First-principles data

Within rev-vdW-DF2, Ni(CH3C(O)CHC(CH2)O)(acac) adsorbed on Al-terminated Ni2Al3(10-11) (acac: acetylacetonate) is found to have a shortest Ni-Al distance (adsorbate Ni, surface Al) of 2.28 angstrom, a shortest C-Al distance (adsorbate C, surface Al) of 2.07 angstrom, a shortest O-Al distance (adsorbate O, surface Al) of 1.79 angstrom, a longest intra-adsorbate C-C bond length of 1.52 angstrom, a r<sub>max</sub>(Ni–O), adsorbate-internal bonds of 2.18 angstrom and a r<sub>max</sub>(C–O), adsorbate-internal bonds of 1.50 angstrom. Within rev-vdW-DF2, Ni(dmap) adsorbed on Al-terminated NiAl(100) (dmap: 1-dimethylamino-2-propoxide) is found to have a shortest Ni-Al distance (adsorbate Ni, surface Al) of 2.36 angstrom, a shortest adsorbate-surface Ni-Ni bond length of 2.63 angstrom, a shortest O-Al distance (adsorbate O, surface Al) of 1.90 angstrom, a longest intra-adsorbate C-C bond length of 1.53 angstrom, a C–O bond length in the adsorbate of 1.44 angstrom and a Ni–N bond length in the adsorbate of 2.02 angstrom.